Computed values

NiSi2 [Fm-3m], free-standing 0.76 nm thick (110) film, 4 atomic layers / PBEsol on rescaled r2SCAN geometries / density of states at the Fermi level: 0.348 states/(eV atom)
NbSi2 [P6222], antisite disorder, long-range order parameter 0.76, where 1 is ordered and 0 random / LDA on PBEsol geometries / density of states at the Fermi level: 0.38 states/(eV atom) / energy above the perfect crystal: 0.243 eV/atom
PtAl [P2_13, No. 198], freestanding NW (wire axis ∥ [100], D = 0.87 nm), 20 atoms/cell, cell formula Al10Pt10 / PBEsol + non-self-consistent spin-orbit coupling on rescaled r2SCAN geometries / density of states at the Fermi level: 0.377 states/(eV atom)
cobalt monoaluminide (CoAl) [Pm-3m, No. 221], freestanding (110) thin film (t = 0.8 nm), 4 layers of atoms, upper face decorated with ordered fluorine adatoms at an areal density of 8.9 nm⁻² / DFT-PBEsol / density of states at the Fermi level (per atom of the conductor): 0.757 states/(eV atom)
gold (Au) [Fm-3m, No. 225], freestanding (100) thin film (t = 3.1 nm), number of atomic layers N = 15 / DFT (r2SCAN) / density of states at the Fermi level: 0.275 states/(eV atom)
niobium metal (Nb) [Im-3m, No. 229], freestanding (110) thin film (t = 0.23 nm), 1-atomic-layer slab / RPBE on rescaled r2SCAN geometries / density of states at the Fermi level: 1.81 states/(eV atom)
ruthenium metal (Ru) [P6_3/mmc, No. 194], randomly located boron interstitial defects (B_i), c = 6.2/100 per lattice site / r2SCAN on PBEsol geometries / density of states at the Fermi level: 0.75 states/(eV atom)
amorphous phase of RhSi, formed by rapid cooling of the melt / LDA on PBEsol geometries (remark: not fully relaxed; a learned potential made the glass) / density of states at the Fermi level: 0.33 states/(eV atom) / energy above the Pnma crystal: 0.226 eV/atom
IrAl [Pm-3m, No. 221], randomly located iridium vacancy defects (V_Ir), Ir-site fraction 24%, overall site fraction 11.8/100 / DFT-PBEsol / density of states at the Fermi level: 0.24 states/(eV atom)
scandium trialuminide (Al3Sc) [Pm-3m, No. 221], freestanding (111) thin film (t = 1.89 nm), 8 layers of atoms, upper face decorated with ordered fluorine adatoms at an areal density of 3.5 nm⁻² / PBEsol on rescaled r2SCAN geometries / density of states at the Fermi level (per atom of the conductor): 0.357 states/(eV atom)
tungsten silicide (WSi2) [I4/mmm, No. 139], randomly located oxygen interstitial defects (O_i), c = 12.2/100 per lattice site / LDA on PBEsol geometries / density of states at the Fermi level: 0.17 states/(eV atom)
tantalum mononitride (TaN) [P-6m2, No. 187], freestanding (0001) thin film (t = 1.3 nm), 9 atomic layers, symmetric Ta termination / PBEsol on rescaled r2SCAN geometries (remark: functionals differ widely on its moments) / density of states at the Fermi level: 0.318 states/(eV atom)
PtSi [Pnma], randomly placed Si atoms on Pt sites, 6.0 per 100 lattice sites, or 12% of the Pt sites / r2SCAN on PBEsol geometries (remark: the perfect host distorts too; many defects may have changed form on relaxing) / density of states at the Fermi level: 0.27 states/(eV atom)
amorphous phase of Ta2Si, formed by rapid cooling of the melt / DFT-PBEsol (remark: a learned potential made the glass) / density of states at the Fermi level: 0.55 states/(eV atom) / energy above the I4/mcm crystal: 0.323 eV/atom
nickel monosilicide (NiSi) [Pnma, No. 62], freestanding (100) thin film (t = 0.51 nm), 8 atomic planes, both surfaces ending in Si 0.87 Å above the adjacent Ni plane as cut / DFT (r2SCAN) / density of states at the Fermi level: 0.649 states/(eV atom)
dinickel silicide (Ni2Si) [Pnma, No. 62], anti-site disordering, long-range order parameter S = 0.51, with 1 fully ordered and 0 fully disordered / r2SCAN on PBEsol geometries (remark: the lattice partly rebuilt itself on relaxing; a cell changed shape, which a film might not allow) / density of states at the Fermi level: 0.57 states/(eV atom) / energy above the perfect crystal: 0.214 eV/atom
cobalt disilicide (CoSi2) [Fm-3m, No. 225], freestanding NW (wire axis ∥ [110], D = 0.87 nm), 18 atoms/cell, cell formula Co6Si12 / RPBE on rescaled r2SCAN geometries / density of states at the Fermi level: 0.405 states/(eV atom)
TaSi2 [P6222], antisite disorder, long-range order parameter 0.76, where 1 is ordered and 0 random / LDA on PBEsol geometries / density of states at the Fermi level: 0.35 states/(eV atom) / energy above the perfect crystal: 0.240 eV/atom
osmium (Os) [P6_3/mmc, No. 194], freestanding NW (wire axis ∥ [2-1-10], D = 0.44 nm), 3 atoms per period / DFT (r2SCAN) (remark: magnetic here, unlike the bulk, perhaps spuriously; another spin state competes) / density of states at the Fermi level: 0.712 states/(eV atom)
molybdenum (Mo) [Im-3m, No. 229], freestanding NW (wire axis ∥ [111], D = 0.6 nm), 5 atoms per period / PBEsol on rescaled r2SCAN geometries / density of states at the Fermi level: 0.940 states/(eV atom)
RhAl [Pm-3m], free-standing 1.46 nm diameter [100] nanowire, 38 atoms per repeat, as Al19Rh19 / PBEsol on rescaled r2SCAN geometries / density of states at the Fermi level: 0.285 states/(eV atom)
elemental silver (Ag) [Fm-3m, No. 225], freestanding NW (wire axis ∥ [111], D = 0.77 nm), 19 atoms per period / DFT (r2SCAN) / density of states at the Fermi level: 0.326 states/(eV atom)
tantalum monophosphide (TaP) [I4_1md, No. 109], freestanding NW (wire axis ∥ [100], D = 0.98 nm), 16 atoms/cell, cell formula Ta8P8 / RPBE on rescaled r2SCAN geometries / density of states at the Fermi level: 0.411 states/(eV atom)
tantalum monocarbide (TaC) [Fm-3m, No. 225], H randomly substituted for C, C-site fraction 12%, overall site fraction 5.8/100 / LDA on PBEsol geometries / density of states at the Fermi level: 0.29 states/(eV atom)
dipalladium silicide (Pd2Si) [P-62m, No. 189], randomly located palladium vacancy defects (V_Pd), Pd-site fraction 9%, overall site fraction 5.8/100 / LDA on PBEsol geometries (remark: a cell changed shape, which a film might not allow) / density of states at the Fermi level: 0.21 states/(eV atom)
nickel monoaluminide (NiAl) [Pm-3m, No. 221], freestanding (110) thin film (t = 0.81 nm), number of atomic layers N = 4 / DFT (r2SCAN) / density of states at the Fermi level: 0.498 states/(eV atom)
copper dialuminide (CuAl2) [I4/mcm, No. 140], randomly located carbon interstitial defects (C_i), c = 6.2/100 per lattice site / LDA on PBEsol geometries / density of states at the Fermi level: 0.29 states/(eV atom)
titanium disilicide (TiSi2) [Fddd, No. 70], freestanding (001) thin film (t = 1.7 nm), a < b < c, 8 atomic layers thick, ordered F adlayer on the top surface at 5.1 atoms/nm² / PBEsol on rescaled r2SCAN geometries / density of states at the Fermi level (per atom of the conductor): 0.366 states/(eV atom)
AuAl [P2_1/m, No. 11], randomly located aluminum vacancy defects (V_Al), Al-site fraction 12%, overall site fraction 6.0/100 / DFT-PBEsol (remark: the perfect host distorts too; a cell changed shape, which a film might not allow) / density of states at the Fermi level: 0.26 states/(eV atom)
iridium (Ir) [Fm-3m, No. 225], freestanding (100) thin film (t = 3.08 nm), number of atomic layers N = 16 / RPBE on rescaled r2SCAN geometries / density of states at the Fermi level: 1.00 states/(eV atom)
titanium monoaluminide (TiAl) [P4/mmm, No. 123], freestanding NW (wire axis ∥ [001], D = 0.78 nm), indices of the four-atom cell, 12 atoms per repeat, as Al6Ti6 / DFT (r2SCAN) (remark: magnetic here, unlike the bulk, perhaps spuriously) / density of states at the Fermi level (broadened, with the Fermi level inside its gap): 0.167 states/(eV atom)
Ta2N [P-3m1], randomly placed Mo atoms on Ta sites, 3.0 per 100 lattice sites, or 5% of the Ta sites / LDA on PBEsol geometries / density of states at the Fermi level: 0.40 states/(eV atom)